Within PBE, LaCu2 in P6/mmm, #191 (+0.8% uniaxial deformation along [0001]) is found to have a density of states within about 0.2 eV of the Fermi level of 0.604 states/eV per atom, a mean Fermi velocity of 5.452 10⁵ m/s, an energy relative to the unstrained cell of 0.260 meV/atom and a uniaxial stress, positive in tension of 0.424 GPa.